S substituting for Ru at the Σ7 (321)[-111] symmetric tilt grain boundary in CsCl-type RuAl, substituting for Ru 1.2 Å from the boundary plane, one solute atom per 1.00 nm²
functional: r2SCAN
remark: not checked against measurements; the solute relaxes over 1 Å off that site
segregation energy from a substitutional site in bulk RuAl (negative if bound): -1.38 eV